Task: estimate the r2SCAN result for Au5ZnBi (space group P4/mmm).
Answer: mean Bader basin volume (Au) 20.3 Å³, mean Bader basin volume (Zn) 11.4 Å³ and mean Bader basin volume (Bi) 26.8 Å³

Task: estimate the r2SCAN+rVV10 result for C18H18N2O (space group P2_1).
Answer: mean Bader basin volume (C) 9.4 Å³, mean Bader basin volume (H) 6.5 Å³, mean Bader basin volume (O) 19.4 Å³ and mean Bader basin volume (N) 12.8 Å³

Task: estimate the r2SCAN+rVV10 result for Sr2Pt3AgBi4 (space group P-4m2).
Answer: electrons per atom (filled shells, Bi 6p) 3.6 and band centre from the Fermi level (filled shells, Bi 6p) -3.37 eV

Q: What does r2SCAN give for SrPt2Al3 (space group C2/m)?
A: The mean Bader charge (Sr) is 1.39 e, the mean Bader charge (Pt) is -3.19 e and the mean Bader charge (Al) is 1.66 e.

Q: What does HSE06 give for KNiPaO4 (space group Imma)?
A: The sizes of the largest moments within atomic spheres (Ni) is 1.71 μB.

Task: estimate the r2SCAN result for RbY(SeO3)2 (space group Pnma).
Answer: elastic constant (C44) 27.0 GPa, elastic constant (C55) 18.5 GPa and elastic constant (C66) 18.5 GPa

Task: estimate the r2SCAN+rVV10 result for C12H26Cl2N2O4Pd (space group P-1).
Answer: elastic constant (C45) -2.1 GPa, elastic constant (C46) 0.5 GPa and elastic constant (C56) 2.2 GPa

Task: estimate the r2SCAN result for Y3AgAu2In3 (space group P-62m).
Answer: mean Bader charge (Y) 1.72 e, mean Bader charge (Ag) -0.96 e, mean Bader charge (Au) -1.79 e and mean Bader charge (In) -0.21 e